Calculated properties

4-layer MoS2 system with the bottom-to-top layer order AbA, CaC, AbA, BcB, atomic planes listed from the bottom, A/B/C for anions and a/b/c for cations by optB86b-vdW (remark: not checked against measurements) → valence band edge Ev relative to the vacuum above the top surface -5.589 eV, conduction-band minimum (CBM) measured from the upper-surface vacuum level -4.573 eV
partially I-substituted Si(100)-(2×1):H (one H per dimer atom, 6.8 H nm⁻² exchanged for I), simulation cell with a 1.18 nm² cross-section parallel to the surface by r²SCAN+rVV10 (remark: from a provisional projection) → initial-state average ICOHP of the back bonds to Si left unbroken, for surface Si that gains 1 added I neighbours -5.35 eV, ⟨ICOHP⟩ of intact Si–Si backbonds, after modification, surface Si with 1 added I -5.26 eV
gaseous SeCl(NCO), name: chloro(isocyanato)selenium by ωB97X-D3(BJ) → q_Hirshfeld(Se) 0.24 e, q_Hirshfeld(Cl) -0.08 e, Hirshfeld charge on the isocyanato ligand -0.17 e
oxygen-deficient Mg-doped rutile TiO2 (1 Ti-site Mg and 1 O vacancy in 8 f.u.), lowest-energy configuration found, (001) film under -2% biaxial strain, space group Cm by DD-PBE0 on r²SCAN+rVV10 geometries (remark: not checked against measurements) → calculated VBM–CBM gap 3.62 eV